compound	symmetry	case	theory	remark	⁶³Cu isotropic hyperfine constant [MHz]	dipolar ⁶³Cu hyperfine coupling A_dip (A∥ = A_iso + 2A_dip) [MHz]
monoclinic HfO2	P21/c	Mg on Hf's site next to interstitial Cu, charge +2, spin 1/2, about C1 symmetry, nucleus: Cu with 4 O at 1.81 to 1.84 Å, 1 Mg at 2.49 Å and 1 Hf at 2.65 Å, part of the defect, 3.57 Å from the atom with the most spin	DD-PBE0 on HSE06 geometries	transition-metal guests' couplings missed their lab check	-6.78	-0.55